DFT results

crystal, space group, case, functional, calculated direct band gap [eV]
beryllium peroxide (BeO2), Pa-3, under biaxial strain of +1% in the (001) plane, B1WC, 6.267
CsRb2As (cesium rubidium arsenide), Fm-3m, constrained to the CsK2As lattice, PBEsol+D3, 1.230
ZrPtPb, F-43m, on the lattice of ZrPtSn, LDA, 1.559
In4GaAsSb4, Imm2, at 3 gigapascals, HSE06, 0.496
SiGe3O8, C2/m, -, r2SCANh, 4.186
Cu2ZnSiS2Te2, C2, -, B3LYP, 1.887
CsCuC2 (cesium copper carbide), P4_2/mmc, "+1.5% [110] uniaxial strain, lateral dimensions fixed", PBEsol, 1.627
BeHg3S2Se2, Fmm2, -, r2SCANh, 1.065
MgCd4Se2Te3, R3m, -, LDA, 0.146
SnSi7, P-4m2, "+2.4% biaxial strain in the (001) plane, other dimensions held", PBE0, 1.678
Mg3Cd3Se2Te4, P3m1, +0.5% biaxial strain in the (0001) plane, HSE06, 1.761
Bi3InS6 (bismuth indium sulfide), R3m, "(0001)-plane biaxial strain: +4.5%, cell clamped out of plane", DD-RSH-CAM+SOC, 0.933